Computed values

We ran MACE-MPA-0 (machine-learned potential) on a neutral Ta interstitial in NaTaN2 in I-42d (32-atom cell, from the pure elements) and found that its formation enthalpy is 2.97 eV. We ran TM on a neutral tellurium antisite on the mercury site (TeHg) (next to 2 Se and 2 Te) in Hg$_2$Zn$_4$SeTe$_5$ in Cm, monoclinic (vs. pure elements, 36 atoms/cell) (remark: doubtful: it includes the strain energy of another functional's geometry) and found that its formation enthalpy is 1.33 eV. When a neutral titanium vacancy (VTi) in Ti$_2$NbGe$_2$ in P4/mbm, tetragonal (vs. pure elements, 40 atoms/cell) is calculated with GAM (remark: doubtful: it includes the strain energy of another functional's geometry), the formation enthalpy is 4.12 eV. When a neutral antimony vacancy (VSb) (site 3 of 7) in InGa$_6$Sb$_7$ in P1, triclinic (vs. pure elements, 28 atoms/cell) is calculated with DFT (PBEsol), the formation enthalpy is 2.72 eV. We ran PET-OMAD-S+D3(BJ) (machine-learned potential) on a neutral arsenic antisite on the aluminum site (AsAl) (site 2 of 2) in In$_3$AlAs$_4$ in Pm, monoclinic (vs. pure elements, 32 atoms/cell) and found that its formation enthalpy is 1.97 eV. We ran r²SCAN+SOC on a neutral nitrogen vacancy (VN) in CaLa$_2$SbN in P4/mmm, tetragonal (vs. pure elements, 40 atoms/cell) and found that its formation enthalpy is 3.90 eV. We ran DFT-LDA on a neutral iron vacancy (VFe) (3-fold site) in Fe$_6$B$_2$Si in Immm, orthorhombic (vs. pure elements, 36 atoms/cell) (remark: doubtful: it includes the strain energy of another functional's geometry) and found that its formation enthalpy is 2.19 eV. When a neutral Mn vacancy in Mn2Pd9Ag in P4/mmm (48-atom cell, from the pure elements) is calculated with r2SCAN meta-GGA, the formation enthalpy is 2.76 eV.